First-principles data

Al (space group Fm-3m), Ti-S pair (Ti on Al's site and S off-centre on a vacant Al site), 108-site supercell by DFT (r2SCAN) (remark: this method missed its lab check on indium's pairs in Cu and Ag; may include binding to the vacancy beside S; the interaction reaches far, so further shells and periodic images may matter) => binding energy (of the most stable configuration found, positive if they attract) 0.241 eV
Cu (copper) (space group Fm-3m, cubic), complex formed by two interstitial hydrogen atoms, supercell with 108 lattice sites by DFT (r2SCAN) (remark: not checked against measurements) => binding energy (of the most stable configuration found, positive if they attract) 0.007 eV
one W atom on free-standing monolayer 1T-SnS2 with two S vacancies, one in each face and as close as they can be by rev-vdW-DF2 on r2SCAN+rVV10 geometries (remark: the same calculation in r2SCAN+rVV10 missed its lab check; a lower state that displaces an atom of the sheet isn't counted) => binding energy (at its deepest site, against the free atom, positive if bound) 7.15 eV, energy relative to an adatom on the pristine sheet (at its deepest site) -0.74 eV
free-standing monolayer 1H-MoS2 with a 21.8°, Mo-Mo-bonded 5-7 tilt boundary and one adsorbed V atom by rev-vdW-DF2 on r2SCAN+rVV10 geometries (remark: the same calculation in r2SCAN+rVV10 missed its lab check) => binding energy (at its deepest site, against the free atom, positive if bound) 5.20 eV, energy relative to the free atom (at the transition state for passing through) -4.82 eV, energy relative to an adatom on the pristine sheet (at its deepest site) -2.54 eV, energy relative to an adatom on the pristine sheet (at the transition state for passing through) -2.16 eV
single Bi atom on freestanding pristine monolayer InSe by HSE06+rVV10 on r2SCAN+rVV10 geometries (remark: the same calculation in r2SCAN+rVV10 missed its lab check) => binding energy (at its deepest site, against the free atom, positive if bound) 0.33 eV, energy relative to the free atom (at the transition state for passing through) 1.10 eV
one Ag atom on free-standing monolayer 1T-SnS2 with two S vacancies, one in each face and as close as they can be by r2SCAN+rVV10 (remark: this method missed its lab check) => binding energy (at its deepest site, against the free atom, positive if bound) 2.24 eV, energy relative to the free atom (at the transition state for passing through) -1.50 eV, energy relative to bulk Ag (at its deepest site) 0.92 eV, energy relative to bulk Ag (at the transition state for passing through) 1.67 eV, energy relative to an adatom on the pristine sheet (at its deepest site) -0.54 eV, energy relative to an adatom on the pristine sheet (at the transition state for passing through) 0.21 eV
isolated Hf atom on a suspended pristine 1T-SnS2 monolayer by HSE06+rVV10 on r2SCAN+rVV10 geometries (remark: the same calculation in r2SCAN+rVV10 missed its lab check; may not be converged) => binding energy (at its deepest site, against the free atom, positive if bound) 8.95 eV, energy relative to the free atom (at the transition state for passing through) -5.28 eV
single Ir atom on freestanding 1H-phase MoTe2 monolayer with two Te vacancies on opposite faces at nearest sites by r2SCAN+rVV10 (remark: this method missed its lab check) => binding energy (at its deepest site, against the free atom, positive if bound) 6.90 eV, energy relative to the free atom (at the transition state for passing through) -6.71 eV, energy relative to bulk Ir (at its deepest site) 0.68 eV, energy relative to bulk Ir (at the transition state for passing through) 0.87 eV, energy relative to an adatom on the pristine sheet (at its deepest site) -3.46 eV, energy relative to an adatom on the pristine sheet (at the transition state for passing through) -3.27 eV